According to r²SCAN, BaIrNiCu in R3m (-0.8% biaxial strain in the (0001) plane) (remark: doubtful) has a mean Fermi velocity of 3.180 10⁵ m/s.

According to HSE, Ca1 Sb1 Sn2 in P4/mmm (remark: doubtful) has a mean Fermi velocity of 7.494 10⁵ m/s.

At the r2SCAN+SOC level, Pd3 Zn1 in Pmmm shows a mean Fermi velocity of 3.209 10⁵ m/s.

At the HSE03 level, Ta1 W1 in Fd-3m (remark: doubtful) shows a mean Fermi velocity of 7.176 10⁵ m/s.

According to TM, Pt3Au in Cmmm (remark: doubtful) has a mean Fermi velocity of 3.764 10⁵ m/s.

At the HSE level, Pt1 Rh1 Ru2 in P2/m shows a mean Fermi velocity of 5.487 10⁵ m/s.

At the r²SCAN level, Zn1 Zr3 in Pmm2 shows a mean Fermi velocity of 2.259 10⁵ m/s, a Drude plasma energy (mean over directions) of 3.062 eV and a resistivity times mean free path, ρλ (mean over directions) of 15.39 10⁻¹⁶ Ω m².

According to GGA-PBEsol, Ag1 Ga1 Sc2 in Fm-3m has a mean Fermi velocity of 2.627 10⁵ m/s.